A neutral He interstitial in alpha-cristobalite SiO2 (P41212) (24-atom cell) was studied in LAK, where its calculated maximum gap around the Fermi energy equals 6.291 eV and its calculated occupied-unoccupied gap equals 6.291 eV. In experiments on undoped SiO2 (phase not stated), the band gap is 9.0 eV (indirect).

Within HSEsol, a neutral missing Y atom in YNbO₄ (P2/c) (24-atom cell) is found to have a calculated maximum gap around the Fermi energy of 2.043 eV, a calculated occupied-unoccupied gap of 1.108 eV, a net μ_spin per cell of 3 μ_B and a largest single-site spin moment (m_max) of 0.480 μ_B. In experiments on undoped YNbO4 (C2/c), the band gap is 4.1 eV.

Al on the Zn site in Mg₃ZnO₄ (Pm-3m) (1 in 4) was studied in HSE06 (remark: doubtful: the moment doesn't fit the electron count, so bands are partly filled on this k-mesh), where its calculated maximum gap around the Fermi energy equals 3.340 eV, its calculated occupied-unoccupied gap equals 0.000 eV, its net μ_spin per cell equals 0.750 μ_B and its largest single-site spin moment (m_max) equals 0.089 μ_B.

As on the Se site (site 2 of 5) in Mo₄S₃Se₅ (Pm) (10% As) was studied in GFN1-xTB (tight binding), where its calculated maximum gap around the Fermi energy equals 0.596 eV and its calculated occupied-unoccupied gap equals 0.000 eV.

Within LDA, Ba on the Cs site in CsAu₃O₂ (P-3m1) (16.7% Ba) is found to have a calculated maximum gap around the Fermi energy of 1.280 eV and a calculated occupied-unoccupied gap of 0.000 eV.

A neutral missing S atom (site 1 of 3) in W₂Mo₂S₃Se₅ (Pm) (24-atom cell) was studied in rev-vdW-DF2, where its calculated maximum gap around the Fermi energy equals 0.558 eV and its calculated occupied-unoccupied gap equals 0.558 eV.

Within mBJ, Bi on the Si site in beta-Si₃N₄ (1 in 12) is found to have a calculated maximum gap around the Fermi energy of 1.951 eV and a calculated occupied-unoccupied gap of 0.000 eV. Measurements on undoped Si3N4 (amorphous) find a band gap of 5.0 eV (298 K).

Within HSE06, Ga on the Si site (site 2 of 3) in PbSiC₂ (P3m1) (1 in 9) is found to have a calculated maximum gap around the Fermi energy of 0.877 eV and a calculated occupied-unoccupied gap of 0.000 eV.